Calculated properties

ωB97X-D3(BJ) gives the gas-phase reaction Hf(CH$_{3}$O)$_{4}$ + HI → Hf(CH$_{3}$O)$_{3}$I + CH$_{3}$OH a 298 K reaction entropy at 1 bar of 12.6 J/(mol K) and a ΔZPE_rxn of 15.5 kJ/mol.

rev-vdW-DF2 gives the band of the Si-N stretch of NH2 bonded to Si (2 modes per cell) at the reacting site after the step N-H* + Hf(NMe2)4 → N-Hf(NMe2)3* + HNMe2 on β-Si3N4(10-10) with 4.5 NH2 and 4.5 NH per nm² (1.3 nm² cell) (remark: the product may have lower forms) an average length of the bonds undergoing the stretching vibration of 1.746 Å.

LC-ωPBE-D3(BJ)/SMD//B3LYP-D4 with no outer waters predicts that the aqueous-phase ligand substitution [CuI(H$_{2}$O)$_{3}$] + I⁻ → [CuI$_{2}$(H$_{2}$O)]⁻ + 2 H$_{2}$O (remark: the same calculation in ωB97M-V/SMD missed its lab check; the method's mean absolute error on like measurements is 10.4 log units) has a log K for binding at 25 °C of 9.5.

harmonic transition-state theory on RPBE//rev-vdW-DF2 predicts that the reaction (CH3)2NNH2* → N(CH3)2* + NH2* on Rh(111) precovered with 2.5 Me-amd per nm² (1.57 nm² cell, Me-amd: N,N'-dimethylacetamidinate) (remark: any barrier to entering the layer is left out; may be too fast, as any rise to the separated fragments isn't counted) has a log10(reaction probability per collision from the gas) at 300 °C, site blocking by the layer ignored of -18.2.

RPBE ΔSCF on r2SCAN+rVV10 geometries gives a surface Mo atom (bonded to 10 Mo, and to N of the adsorbate; 0.2 Å above the adsorbate-free surface's top heavy atom; one of 3 alike) beside intact adsorbed Hf(NEt2)4 on adsorbate-free Mo(110) (coverage = 0.65/nm2) (remark: its lab check passed, but had no case like this) a Mo 3d5/2 binding energy (referenced to the Fermi level, calibrated to one measured line) of 227.77 eV and a XPS chemical shift of Mo 3d5/2 from the substrate component of -0.13 eV.

r2SCAN+rVV10//rev-vdW-DF2 gives solid Eu(diglyme)(hfac)3 (ordered representation of a disordered molecular crystal, in space group P21/c, primitive cell containing 4 formula units) (remark: the same calculation in rev-vdW-DF2 missed its lab check on differences between like compounds) an electronic sublimation energy (no vibrational corrections) of 184.4 kJ/mol and an approximate solid-to-gas enthalpy change at 298 K (static energy change − 2RT) of 179.4 kJ/mol.

LAK on r2SCAN geometries gives an O atom (bonded to 1 In and 2 Zn; 3.55 Å from the defect) at interstitial H (charge -1; as H on metal; nearest metals Ga at 1.6 Å, In at 2.1 Å, In at 2.9 Å, Zn at 3.4 Å and Ga at 3.7 Å) in amorphous In-Ga-Zn-O (In:Ga:Zn = 2:1:3) (remark: such values missed their lab check; a learned potential made the glass; usually not the lowest form at this charge; includes a lasting rearrangement of the glass) a ¹⁷O C_Q of 3.39 MHz.

HSE06 hybrid DFT predicts that an As–Fe defect pair (As$_{\mathrm{N}}$–Fe$_{\mathrm{Ga}}$) in α-gallium nitride (charge +1, spin 2, about C3v symmetry, nucleus: Ga with 4 N at 1.92 to 1.98 Å, 2.85 Å from the atom with the most spin, mean of 3 alike) (remark: may be spin-contaminated; the isotropic part lacks core polarization) has a principal value of A(⁶⁹Ga) closest to zero of 4.94 MHz, an intermediate-magnitude principal value of the ⁶⁹Ga hyperfine tensor of 5.52 MHz and a principal value of A(⁶⁹Ga) with the greatest magnitude of 7.53 MHz.

r2SCAN meta-GGA predicts that interfacial Mn in the Rh(111)/N-TiN(111) coincidence interface (N-terminated TiN) (on the most open Rh position, 1 solute per 1.00 nm², 16:13 surface-cell ratio, 13.9° in-plane rotation, TiN under -0.4% and -0.4% strain) (remark: not checked against measurements; an idealized interface, with no sites tried inside the TiN) has an E$_{seg}$ relative to a substitutional site in bulk Rh (negative if bound) of -0.11 eV.

transition-state theory with Eckart tunneling on ωB97M-V//ωB97X-D3(BJ) predicts that the gas-phase oxidative addition Mo(EtCp)2 + CH3OH → MoH(CH3O)(EtCp)2 (remark: this method missed its lab check on rates; needs a change of spin, so may be far slower; another path, which needs no crossing of spins, may set the rate; may be far slower at low pressure) has a log10 of the high-pressure-limit rate constant (cm³ molecule⁻¹ s⁻¹) for the singlet pathway at 100 °C of -23.7, a log10 of the high-pressure-limit rate constant (cm³ molecule⁻¹ s⁻¹) for the singlet pathway at 200 °C of -22.1, a log10 of the high-pressure-limit rate constant (cm³ molecule⁻¹ s⁻¹) for the singlet pathway at 300 °C of -21.0 and a log10 of the high-pressure-limit rate constant (cm³ molecule⁻¹ s⁻¹) for the singlet pathway at 400 °C of -20.2.

LAK ΔSCF on r2SCAN geometries predicts that an O atom (neighbours Ga at 1.85 Å (which has 4 O), Ga at 1.86 Å (5 O), Ga at 1.92 Å (5 O)) in amorphous gallium-zinc oxide (5:1 Ga:Zn) (defect-free quenched configuration #5) (remark: not checked against measurements; a learned potential made the glass) has an O 1s XPS binding energy shift vs. the mean over O atoms in the defect-free film of -0.15 eV.

r2SCAN meta-GGA gives an In atom (bonded to 5 O; 3.97 Å from the defect) at an O vacancy (charge +2; the missing O was bonded to 1 In and 2 Zn; nearest metals Zn at 2.0 Å, In at 2.2 Å, Zn at 2.4 Å, Ga at 2.7 Å and Ga at 2.7 Å) in amorphous InGaZnO4 (remark: such values missed their lab check, which had only other elements; a learned potential made the glass) a C_Q (e²qQ/h) of ¹¹⁵In of 217 MHz and an asymmetry η$_{Q}$ of the quadrupole coupling tensor of 0.51.

binary-encounter-Bethe (BEB) theory on G0W0 levels//ωB97X-D3(BJ) predicts that gaseous GaMe2(SMe) (name: (methanethiolato)dimethylgallium) (remark: not checked against measurements) has a ⟨σ$_{ion}$ v⟩ for Maxwellian electrons at kT_e = 2 eV of 6.1e-16 m³/s, a ⟨σ$_{ion}$ v⟩ for Maxwellian electrons at kT_e = 3 eV of 4.4e-15 m³/s, a ⟨σ$_{ion}$ v⟩ for Maxwellian electrons at kT_e = 5 eV of 2.6e-14 m³/s and a ⟨σ$_{ion}$ v⟩ for Maxwellian electrons at kT_e = 10 eV of 1.3e-13 m³/s.

BEEF-vdW on rev-vdW-DF2 geometries gives an ordered monolayer of the sulfonic acid C6H6O3S (R-SO3H → RSO3* + H*, R = phenyl, H* on a surface anion) on HfO$_{2}$(001) (monoclinic, clean surface) (surface density 3.79 molecules per nm², 2 in each cell) (remark: this kind of calculation missed its lab check; such changes were mostly too negative; the surface may rebuild to a lower form) a work function change upon coating (vacuum level shift, no band bending) of -1.77 eV.

rev-vdW-DF2 predicts that Ru(acac)2(CO)2 adsorbed on Ru(0001) precovered with 13.2 Al per nm² (1.59 nm² cell, acac: acetylacetonate) (remark: this method missed its lab check on clean surfaces; the surface itself rearranges; the search may have missed a lower arrangement of the layer; it binds differently on the clean surface) has an E$_{ads}$ − E$_{ads}$(clean surface), positive if weaker of -0.56 eV.

r2SCAN+rVV10 gives Ni on W's site beside an adatom of H in free-standing monolayer 2H-WSe2 (remark: a lower bound, as the guest's own compounds aren't counted; not checked against measurements) a formation energy when neutral (W-rich, with Ni from fcc Ni and H from H2 gas) of 3.22 eV and a formation energy when neutral (Se-rich, with Ni from fcc Ni and H from H2 gas) of 1.60 eV.

TASK predicts that the H interstitial at Si$_{3}$N$_{4}$/polar GaN interfaces (Ga-face (0001) GaN against a-Si$_{3}$N$_{4}$, interface 1, 2.7 Å into the amorphous side, neighbours 1 N (charge +2) or 1 Si (charge -1)) (remark: one site in one model; the defect moves or rebonds away from this site; the H stays a proton, with its electrons on the stack's own atoms; the same calculation in HSE06 missed its lab check) has an effective electron correlation energy, U_eff, of the defect in charge state +1 of 3.65 eV.

HSE06//r2SCAN+rVV10 predicts that hydroxylated m-ZrO$_{2}$(001) (7.5 bridging OH/nm²) after adsorption of 3.7 HCl/nm² (lateral cell area of 1.07 nm²) has a vacuum level shift relative to the unmodified surface, referenced to the electrostatic potential deep in the slab of 1.31 eV.

r2SCAN+rVV10 predicts that orthorhombic Pca2_1 ZrO$_{2}$:Mg (3.12% of cation sites) with compensating vacancies on 1.56% and additional uncompensated vacancies on 3.12% of the O sites (fully relaxed, one Zr$_{31}$MgO$_{61}$ special quasirandom structure (SQS), single-domain, x_1 along the long axis and x_3 along P, with P referenced to fluorite) (remark: not checked against measurements) has a piezoelectric charge constant d31 of -0.2 pm/V, a piezoelectric charge constant d32 of -2.7 pm/V, a piezoelectric charge constant d15 of 0.2 pm/V and a piezoelectric charge constant d24 of 13.5 pm/V.

DFT (PBEsol) predicts that H diffusion along the coincidence interface of Mo(110) with Ru(0001) (matched at 15:16 surface cells, rotated by 24.7°, Ru strained by 3% and 0.9%) (remark: the same calculation in r2SCAN missed its lab check; an idealized interface) has an energy change on segregation from the lowest-energy site in bulk Mo (negative if energetically favourable) of -0.55 eV.

ωB97M-V//r2SCAN+rVV10 predicts that the reaction In* + 3 F* + 2 Htfac(g) → In vacancy + InF(tfac)2(g) + 2 HF(g) (tfac = trifluoroacetylacetonate) at a top In atom (originally bonded to 3 O and 3 F) on fluorinated bixbyite In2O3(111), with 3.4 F per nm² (1.78 nm² cell) (remark: r2SCAN+rVV10 missed its lab check on which materials etch) has an overall reaction energy per atom removed of 5.28 eV.

r2SCAN+rVV10//rev-vdW-DF2 predicts that the reaction Pt(MeCp)* → Pt(cyclo[C(CH2)CHCHCHCH])* + H* on Pt(111) (remark: this method puts whole depositions too far uphill; an adsorbate's ring lies on the surface, and has nearly left its metal) has an energy change of the surface reaction, each species adsorbed on its own of -0.35 eV.

optB88-vdW//rev-vdW-DF2 gives the reaction Ni(CH2CHCH2)(Cp)* → Ni(CH2CCH2)(Cp)* + H* on Ni-terminated δ-Ni2Si(100) (axes b < a < c) (remark: the same calculation in rev-vdW-DF2 missed its lab check; an adsorbate's ring lies on the surface, and has nearly left its metal; the barrier may be too low, as DFT didn't follow the whole path; DFT didn't follow the whole path) an activation energy (E$_{a}$) relative to the adsorbed reactant state of 1.65 eV.

HSE06 + transition-state theory with a kT/h prefactor gives Ge DB with Ge_2O backbonding near the SiO$_{2}$/Ge(001) interface (0.6 Å into the Ge from interface 1, total charge 0, reaction: Ge• + HCl → Ge-Cl + H) (remark: one path at one site in one model; a route with other bond changes is lower; the released atom ends up bonded, not free; an end point may not be fully relaxed; may include a change elsewhere in the stack; more than one step, with one saddle converged; not checked against measurements) a log10 k$_{r}$ (s⁻¹, ZPE-corrected, T = 125 °C) of 5.2 and a log10 k$_{r}$ (s⁻¹, ZPE-corrected, T = 400 °C) of 8.6.